First-principles data

| crystal | case | method | remark | result |
|---|---|---|---|---|
| amorphous mixed oxide of indium, gallium and zinc in the atomic proportions 2:1:3 | O atom (bonded to 2 In and 2 Zn; 2.82 Å from the defect) at interstitial H (charge -1; as a hydroxyl; nearest metals Ga at 2.4 Å, Zn at 2.5 Å, Zn at 2.5 Å, In at 2.5 Å and Zn at 2.6 Å) | HSE06 on r2SCAN geometries | such values missed their lab check; a learned potential made the glass; it may ionize in a larger cell; metals trap two of the electrons, and in HSE06 such forms are almost never as stable as charge +1; includes a lasting rearrangement of the glass | C_Q(¹⁷O) 2.88 MHz |
| a-InGaO (In:Ga = 3:1) | O atom (bonded to 4 In and 1 Ga; 3.43 Å from the defect) at interstitial H (charge +1; as a hydroxyl; nearest metals In at 2.6 Å, In at 2.7 Å, In at 2.8 Å, Ga at 2.9 Å and In at 3.5 Å) | r2SCAN | such values missed their lab check; a learned potential made the glass | C_Q(¹⁷O) 2.22 MHz; electric field gradient asymmetry parameter 0.19 |
| a-InZnO (In:Zn = 1:1) | O atom (bonded to 3 In and 1 Zn at 2.06 to 2.27 Å), quenched sample no. 3, free of defects | HSE06 on r2SCAN geometries | such values missed their lab check; a learned potential made the glass | C_Q(¹⁷O) -2.04 MHz |
| amorphous mixed oxide of indium, gallium and zinc in the atomic proportions 3:1:1 | O atom (bonded to 3 In and 1 Ga; 2.78 Å from the defect) at an O vacancy holding one H (charge -1; as H on metal; the missing O was bonded to 2 In and 2 Zn; nearest metals Ga at 1.6 Å, In at 1.6 Å, Zn at 2.1 Å, Ga at 3.2 Å and Zn at 3.4 Å) | HSE06 on r2SCAN geometries | such values missed their lab check; a learned potential made the glass; it may ionize in a larger cell; metals trap two of the electrons, and in HSE06 such forms are almost never as stable as charge +1; the sign means little, as η is near 1 | C_Q(¹⁷O) 1.28 MHz |
| amorphous In-Ga-Zn oxide (In:Ga:Zn = 3:1:2) | O atom (bonded to 3 In and 1 Zn at 1.94 to 2.24 Å), defect-free, quenched sample 6 | r2SCAN with semicore states | such values missed their lab check; a learned potential made the glass | C_Q(¹⁷O) 1.94 MHz |
| InGaZnO₄ (amorphous) | O atom (bonded to 1 In, 1 Ga and 1 Zn; 3.92 Å from the defect) at interstitial H (charge -1; as H on metal; nearest metals Zn at 1.7 Å, Zn at 1.7 Å, Zn at 2.6 Å, Zn at 2.8 Å and Zn at 3.3 Å) | r2SCAN | such values missed their lab check; a learned potential made the glass; usually not the lowest form at this charge; includes a lasting rearrangement of the glass; the sign means little, as η is near 1 | C_Q(¹⁷O) 5.42 MHz; electric field gradient asymmetry parameter 0.90 |
| amorphous mixed oxide of indium, gallium and zinc in the atomic proportions 4:2:3 | O atom (bonded to 2 In and 1 Zn; to 2 In and 2 Zn without the defect; 1.64 Å from the defect) at interstitial H (charge -1; as a hydroxyl; nearest metals In at 2.6 Å, In at 2.8 Å, Zn at 2.8 Å, In at 2.9 Å and Zn at 3.0 Å) | HSE06 on r2SCAN geometries | such values missed their lab check; a learned potential made the glass; it may ionize in a larger cell; metals trap two of the electrons, and in HSE06 such forms are almost never as stable as charge +1 | C_Q(¹⁷O) -3.53 MHz |
| amorphous In-Ga-Zn oxide (In:Ga:Zn = 5:1:3) | O atom (bonded to 3 In; 2.22 Å from the defect) at an O vacancy (charge +2; the missing O was bonded to 4 In; nearest metals In at 2.2 Å, In at 2.4 Å, In at 2.4 Å, In at 2.4 Å and Zn at 3.6 Å) | r2SCAN | such values missed their lab check; a learned potential made the glass | C_Q(¹⁷O) 5.73 MHz; electric field gradient asymmetry parameter 0.41 |
| amorphous mixed oxide of indium, gallium and zinc in the atomic proportions 2:2:1 | O atom (bonded to 2 In and 1 Ga at 1.82 to 2.18 Å), quenched sample no. 1, free of defects | r2SCAN | such values missed their lab check; a learned potential made the glass | C_Q(¹⁷O) 6.09 MHz; electric field gradient asymmetry parameter 0.21 |
| amorphous In-Ga oxide (In:Ga = 2:1) | O atom (bonded to 2 In and 1 Ga; 3.82 Å from the defect) at interstitial H (charge -1; as a hydroxyl; nearest metals Ga at 2.4 Å, In at 2.6 Å, In at 2.6 Å, Ga at 2.8 Å and In at 2.9 Å) | LAK on r2SCAN geometries | such values missed their lab check; a learned potential made the glass; metals trap two of the electrons, and in HSE06 such forms are almost never as stable as charge +1 | C_Q(¹⁷O) 4.10 MHz |
| amorphous In-Ga-Zn oxide (In:Ga:Zn = 2:3:1) | O atom (bonded to 2 In, 1 Ga and 1 Zn; 3.99 Å from the defect) at interstitial H (charge -1; as H on metal; nearest metals Ga at 1.8 Å, In at 2.0 Å, Ga at 2.8 Å, Ga at 3.0 Å and Ga at 3.2 Å) | LAK on r2SCAN geometries | such values missed their lab check; a learned potential made the glass; usually not the lowest form at this charge | C_Q(¹⁷O) -3.25 MHz |
| a-InGaO (In:Ga = 1:2) | O atom (bonded to 2 In and 1 Ga at 1.89 to 2.15 Å), quenched sample no. 1, free of defects | r2SCAN with semicore states | such values missed their lab check; a learned potential made the glass | C_Q(¹⁷O) 4.91 MHz |
| a-InGaO (In:Ga = 1:1) | O atom (bonded to 1 In and 2 Ga; 2.89 Å from the defect) at an O vacancy holding one H (charge +1; as H on metal; the missing O was bonded to 3 In and 1 Ga; nearest metals Ga at 1.8 Å, In at 2.3 Å, In at 2.4 Å, Ga at 3.2 Å and In at 3.3 Å) | HSE06 on r2SCAN geometries | such values missed their lab check; a learned potential made the glass | C_Q(¹⁷O) 3.94 MHz |
| amorphous mixed oxide of indium, gallium and zinc in the atomic proportions 2:1:1 | O atom (neighbours Zn at 1.91 Å (which has 4 O), In at 2.09 Å (5 O), In at 2.16 Å (6 O), Ga at 2.31 Å (4 O); 2.34 Å from the defect) at an O vacancy (charge 0; the missing O was bonded to 1 In, 1 Ga and 2 Zn; nearest metals In at 1.5 Å, Ga at 1.8 Å, Zn at 1.8 Å, Zn at 2.8 Å and Ga at 3.7 Å) | HSE06 on r2SCAN geometries | such values missed their lab check; a learned potential made the glass | C_Q(¹⁷O) 2.06 MHz; electric field gradient asymmetry parameter 0.79 |
| amorphous mixed oxide of indium, gallium and zinc in the atomic proportions 1:2:1 | O atom (bonded to 2 Ga and 1 Zn; 2.92 Å from the defect) at an O vacancy (charge 0; the missing O was bonded to 3 Ga; nearest metals Ga at 1.6 Å, Ga at 1.8 Å, Ga at 2.4 Å, Zn at 2.7 Å and Ga at 3.5 Å) | LAK on r2SCAN geometries | such values missed their lab check; a learned potential made the glass | C_Q(¹⁷O) 4.36 MHz |
| amorphous mixed oxide of indium, gallium and zinc in the atomic proportions 1:1:2 | O atom (bonded to 1 In and 2 Zn at 1.94 to 2.17 Å), quenched sample no. 1, free of defects | LAK on r2SCAN geometries | such values missed their lab check; a learned potential made the glass | C_Q(¹⁷O) 4.08 MHz |